[hybrid DFT (HSE06)] substitutional Ca on the Mo site in freestanding 2H-MoS₂ monolayer (remark: a charge is only barely stable; such values missed their lab check): (+1/0) donor level above the valence band = 0.05 eV, donor ionization energy (+1/0) = 2.17 eV, absolute (+1/0) transition level (vacuum level = 0) = -6.32 eV, (−1/−2) double acceptor level above the valence band = 2.08 eV, (−1/−2) double acceptor level below the conduction band = 0.14 eV, absolute (-1/-2) transition level (vacuum level = 0) = -4.30 eV
[PBEsol (partly with r²SCAN force constants) + T-matrix and Boltzmann transport] wurtzite ZnO, Sr-on-Zn substitution (Sr_Zn), 1 × 10²⁰ neutral defects per cubic centimeter (remark: the same calculation in r2SCAN missed its lab check; the longest shear waves are probably too slow): mean inverse phonon lifetime at 0.5 THz from the defect mass difference alone = 0.0015 ns⁻¹, mean inverse phonon lifetime at 1 THz from the defect mass difference alone = 0.024 ns⁻¹
[hybrid DFT (HSE06)] Al₇BN₈ in Cm, #8, Mn-on-Al substitution (Mn_Al), chemically ordered alloy, 4b position with a first shell of 4 N at a mean radius of 1.90 Å, each μ fixed at its elemental-phase value (remark: a hybrid suits this metal reservoir poorly; not checked against measurements): energy of formation for net charge -2 with the electron chemical potential at the VBM = 9.78 eV
[G0W0@r²SCAN + r²SCAN relaxation energies] MgZn₇Se₈ in F4̄3m, #216, Ge-on-Se substitution (Ge_Se), ordered alloy, 16e, Zn×4 at 2.47 Å on average (remark: an unsure finite-size correction; may be too deep; the host's gap may be too narrow; not converged with the cell's size; not checked against measurements): (+4/+2) transition level above the valence band = 0.49 eV
[HSE06-D3(BJ)//r²SCAN+rVV10] H/InN(0001̄), with the reaction site excluded from the H coverage, reaction C2H5* + H* → C2H6(g) (recombinative desorption) at two neighbouring top atoms (N-C2H5 and N-H), θ(H) = 3/4, in-plane cell area 1.30 nm² (remark: not checked against measurements; its electronic state is in doubt): ΔE(ads. products), pre-desorption reaction energy = 3.78 eV, energy required to desorb the gaseous product = 0.31 eV
[DFT (r2SCAN)] Mo at the Rh(111)/TiN(001) coincidence interface, on the highest-compression Rh site, 1 solute per 1.00 nm², 16:11 surface-cell ratio, 4.3° in-plane rotation, TiN under 2.4% and -0.8% strain (remark: not checked against measurements; an idealized interface, with no sites tried inside the TiN): E_seg relative to a substitutional site in bulk Rh (negative if bound) = -0.01 eV
[rev-vdW-DF2] the reaction AlH(CH3)2I* → Al(CH3)2I* + H* on Al/Cu-terminated η2-CuAl(001) (axes b < c < a) (remark: this method puts whole depositions too far uphill): ΔE_r (each adsorbed species calculated separately) = -0.04 eV
[G0W0@r²SCAN + r²SCAN relaxation energies] YAl₃N₄ in Cm, #8, Ba-on-Y substitution (Ba_Y), ordered alloy (remark: the host's gap may be too narrow; not converged with the cell's size; not checked against measurements): (+1/0) donor level above the valence band = 0.91 eV, acceptor ionization energy (0/−1) = 1.40 eV
[RPBE on r²SCAN+rVV10 geometries] Cr adatom on freestanding pristine 1H-MoS₂ monolayer, biaxially stretched by 6% (remark: not checked against measurements; assumes that the spin changes freely): trans-sheet penetration energy barrier measured from the as-landed position = 0.94 eV
[DFT (r2SCAN)] Ge in Fd3̄m, #227, cleavage along the (111) plane (remark: this method missed its lab check; leaves out plastic flow and lattice trapping): mode I Griffith fracture toughness = 0.56 MPa m^0.5
[r²SCAN+rVV10 on rev-vdW-DF2 geometries] pristine Al(111), ordered monolayer of the carboxylic acid C11H5F17O2 (R-COOH → RCOO* + ½ H2, R = 1H,1H,2H,2H-perfluorodecyl), molecules packed at 2.9 per nm², 1 to a cell (remark: not checked against measurements; a thicker slab binds a little more weakly): SAM formation energy per molecule vs the unfunctionalized surface and gas-phase precursor (negative if exothermic) = -2.58 eV
[rev-vdW-DF2] β-Si₃N₄(0001) functionalized with NH₂ at 6.0/nm² and NH at 6.0/nm², band of the free N-H stretch of hydrogen-bonded NH2 bonded to Hf and Si (the higher in wavenumber of 2 such; one mode per cell) at the reacting site after the step N-HfCl(NH2)2* + NH3 → N-Hf(NH2)3* + HCl (earlier: HfCl4 binds at N-H and loses Cl as HCl, then NH3 replaces the grafted group's Cl with NH2, releasing HCl (twice)), A_cell = 1.5 nm² (remark: not checked against measurements; the product may have lower forms): per-cell infrared absorption intensity for light polarized normal to the surface = 2.7 km/mol
[r²SCAN+rVV10] single Ga adatom on TiN(111) with 1 ML of O occupying the sites of the next N layer (remark: an idealized termination): nearest O neighbor distance in the transition-state geometry of the most favorable hop = 2.14 Å, height above the topmost atom of the clean surface at the saddle point of the lowest-barrier hop = 1.77 Å, net atomic charge from Bader analysis at the saddle of the easiest hop = 0.80 e, abs(m_s) of the adatom from Hirshfeld partitioning, saddle point of the lowest-barrier hop = 0.00 μ_B
[HISS + one-dimensional multiphonon theory with HSE06 coupling] HfSiO4 in I41/amd, F on O's site, net spin 1 μB at charge 0 and 0 μB at charge -1 (remark: one charge is never the lowest (negative U); near or past the s-wave limit, so it only shows fast capture; such values missed their lab check badly, and real capture can be far faster): σ_n (direct multiphonon, 300 K, q = 0) = 3e-15 cm²
[PBEsol ΔSCF on HSE06 geometries] Si₀.₇₅Ge₀.₂₅ grown pseudomorphically on Si(001), Ge atom (bonded to 4 Si at 2.41 to 2.62 Å; 3.5 Å from the defect's centre; 6.4 Å into the Si0.75Ge0.25 from the other interface) at a Ge vacancy (charge -2; 7.6 Å into the Si0.75Ge0.25 from the interface) in a stack (remark: atoms' shifts narrowly missed their lab check; one small model of the interface): Ge 2p core-level shift relative to the same atom in the defect-free structure = -0.75 eV, Ge 2p core-level shift in the initial-state approximation, with respect to the same atom in the absence of the defect = -0.66 eV, final-state (screening) contribution to the Ge 2p binding energy shift relative to the same atom in the defect-free structure = -0.09 eV
[r²SCAN+rVV10] layered hexagonal (held flat) Al0.75Sc0.25N with Ca on 8.33% of the cation sites and Hf on 8.33% of the cation sites, stress-free, one quasi-random Al28Sc12Hf4Ca4N48 cell: volume per cation site = 23.03 Å^3, c-to-a ratio = 1.251
[ωB97M-V/SMD//B3LYP-D4 with no outer waters] [Mg(C₁₀H₁₂N₂O₈)(H₂O)]²⁻ in aqueous solution, distorted octahedral, singlet, ligand bound by 2 amine N and 3 carboxyl O; ligand, in any protonation state: ethylenediaminetetraacetate: energy of the highest occupied molecular orbital = -9.307 eV, ε_LUMO (orbital may be diffuse) = 0.820 eV, ΔE_solv (continuum model) = -746.3 kJ/mol, electric dipole moment with respect to the center of mass = 13.84 D
[ωB97X-D3(BJ)] the transition state of the gas-phase ligand exchange MoBr4 + SiH3N(CH3)2 → Mo(N(CH3)2)Br3 + SiH3Br, triplet path: distance between the Si and Br atoms of the bond being made = 2.31 Å, Mayer's bond order for the nascent silicon-bromine bond = 0.86
[ωB97M-V/C-PCM//B3LYP-D4] the aqueous cleavage of the Sc-O bond of Sc(OH)2(H2O)-OSi(OH)3 (a cluster model of a silicate of Sc) by H3PO4, 3 further explicit waters, etchant at 1 mol/L, a path on which the metal first binds the new group (remark: this method missed its lab check; includes the metal's uptake of water; the metal may hold too few waters; forms with a further bridge, which can be much lower, were left out): ΔG(separated reactants → product complex) at 25 °C = -92.5 kJ/mol
[r²SCAN+rVV10] non-polar Pbcn phase of Hf₀.₇₅Zr₀.₂₅O₂ with 3.12% of the cations replaced by Ba and 1.56% of the O sites vacant for charge compensation, σ = 0, single SQS configuration, Hf₂₃Zr₈BaO₆₃: effective coordination of O atoms = 2.8, mean bond length around O = 2.084 Å
[r²SCAN+rVV10//rev-vdW-DF2] Si₂H₆* → SiH₃SiH₂* + H*, Co/Si-terminated CoSi(100), 0.6 iPr-dad nm⁻² precoverage, 1.56 nm² cell, iPr-dad: 1,4-diisopropyl-1,4-diazabutadiene (remark: the same calculation in rev-vdW-DF2 missed its lab check on clean surfaces' barriers; the slab's lower magnetic state isn't used): reverse reaction barrier with respect to separately adsorbed products = 1.08 eV, apparent activation barrier, referenced to the gas-phase reactant = -2.47 eV
[DFT (r2SCAN)] tetragonal perovskite lead titanate, Ce atom occupying a Pb lattice site: Ce–O nearest-neighbour bond length for charge +2 = 2.30 Å, Ce off-site displacement, q = +2 = 0.18 Å, Ce–O nearest-neighbour bond length for charge +1 = 2.45 Å, Ce off-site displacement, q = +1 = 0.03 Å
[transition-state theory on RPBE with PBEsol's prefactor] a single Zn adatom at a close-packed step of V(110) (remark: the same calculation in r2SCAN+rVV10 missed its lab check on barriers; the program warned about an electronic state): hopping rate per path for step descent at 25 °C = 490000 s⁻¹, hopping rate per path for step descent at 100 °C = 1.1e+07 s⁻¹, hopping rate per path for step descent at 250 °C = 3.6e+08 s⁻¹, hopping rate per path for step descent at 400 °C = 2.5e+09 s⁻¹
[r²SCAN+rVV10] bilayer of ZrSSe (S-Zr-Se from the bottom) on ZrSSe (Se-Zr-S from the bottom) in AcB CbA stacking, registry given bottom first, anions in caps (remark: not checked against measurements): absolute Γ-point VBM position (referenced to the vacuum above) = -6.244 eV, layer 1 contribution to the VBM (layers counted from the bottom) = 50 %, layer 2 contribution to the VBM (layers counted from the bottom) = 50 %, CBM energy at the M point referenced to the top-surface vacuum level = -5.359 eV, fraction of the CBM state localized on layer 1 from the bottom = 50 %, fraction of the CBM state localized on layer 2 from the bottom = 50 %